Computed values

Formula & System & Theory & Remark & Result \\
\hline
N on O's site near the interface of amorphous Al2O3 on amorphous In3GaZn2O8 & 5.3 Å into the amorphous Al2O3 from interface 1, at a site bonded to 4 Al & TASK & one site in one model; the same calculation in HSE06 missed its lab check & thermodynamic charge-state transition energy (+1/0) measured from the valence band top of amorphous In$_3$GaZn$_2$O$_8$ 0.21 eV; thermodynamic charge-state transition energy (0/-1) measured from the valence band top of amorphous In$_3$GaZn$_2$O$_8$ 1.20 eV \\
V_O with NH added, near the amorphous HfO$_2$/amorphous In$_3$GaZn$_2$O$_8$ interface & 0.5 angstroms inside the In$_3$GaZn$_2$O$_8$ (amorphous) from interface 1 & TASK & one site in one model; a metastable level in HSE06; the glass itself may hold the carrier; the passivant doesn't stay bonded at the defect; includes a wider rearrangement of the stack; its depth differs with its charge; the same calculation in HSE06 missed its lab check & thermodynamic charge-state transition energy (+2/+1) measured from the valence band top of amorphous In$_3$GaZn$_2$O$_8$ 0.21 eV \\